HfPd8 in I4/mmm, +1% uniaxial strain along [001] by WC => DOS within ~0.2 eV of E_F 0.955 states/eV per atom
tetragonal YSb in P4/mmm by PBEsol => DOS within ~0.2 eV of E_F 0.940 states/eV per atom, ⟨v_F⟩ 3.512 10⁵ m/s
tetragonal Pt4Zn3Al in I4/mmm by r2SCAN+SOC => DOS within ~0.2 eV of E_F 0.202 states/eV per atom
rhombohedral ZnMoO3 in R3c by PBEsol => DOS within ~0.2 eV of E_F 0.536 states/eV per atom, shear modulus (VRH average) 72.80 GPa, VRH-averaged elastic modulus E 195.6 GPa, C11 394.1 GPa, C12 208.7 GPa, C13 184.2 GPa